Computed values

Compound & Symmetry & Functional & Result \\
\hline
ordered Ga$_{0.4}$Al$_{0.6}$As & R3m & PET-OMAD-S (machine-learned potential) & compression modulus 66 GPa \\
ordered Ba$_{0.5}$Sr$_{0.5}$Ga$_4$ & C2/m & PBE & shortest Ba–neighbor distance in the first coordination shell 3.499 Å; maximum first-shell bond length around barium 3.572 Å \\